First-principles data

compound; space group; case; theory; remark; length of the most stretched Pd–Al bond at 0% shear strain [angstrom]; length of the most stretched Pd–Al bond at 1.4% shear strain [angstrom]; length of the most stretched Pd–Al bond at 3.5% shear strain [angstrom]; length of the most stretched Pd–Al bond at 7% shear strain [angstrom]; length of the most stretched Pd–Al bond at 10.5% shear strain [angstrom]; length of the most stretched Pd–Al bond at 14% shear strain [angstrom]
trigonal Pd2Al3; P-3m1; D513, (10-11) plane sheared toward [-12-10], other stresses relaxed; r²SCAN; the indices depend on the axes' setting, which may be turned 180° about c from the usual one; 2.565; 2.579; 2.602; 2.643; 2.688; 2.735